- MgGe(BO₃)₂ (space group R3̄, No. 148): r2SCAN+U net moment 0.00 μB/atom
- Ba3WO6 (space group Fm-3m): r2SCAN density 6.62 g/cm³, energy above competing phases 106 meV/atom, cohesive energy 5.95 eV/atom
- Ba₆PtTi₅O₁₈(112̄0) surface (space group P3m1, No. 156): r2SCAN surface energy 1.11 J/m2
- Y₂Rh₂Ga (space group Immm, No. 71): r2SCAN net moment 0.00 μB/atom
- ZnSnAsP (space group I2₁2₁2₁, No. 24), Zn self-interstitial: the study of a defect in HSE06 (with r2SCAN's lattice and size correction) defect's donor level by HSE06, below the conduction-band bottom 0.04 eV, defect's deepest level by HSE06, from the nearer band edge 0.37 eV
- V₄Pd₅ (space group Immm, No. 71): r2SCAN density 9.33 g/cm³, energy above competing phases 23 meV/atom, cohesive energy 4.60 eV/atom, states at Fermi level 0.94 per eV per atom
- TiW2O8 (space group P-3m1): HSE06 calculated least direct gap 3.99 eV
- Ag₂S (space group Cmcm, No. 63), start: r²SCAN: G0W0 from r2SCAN least direct gap by G0W0 from r2SCAN 1.96 eV, excess of the least direct gap over the band gap by G0W0 from r2SCAN 0.02 eV; vs experiment: Ag2S (P21/c): band gap 1.1 eV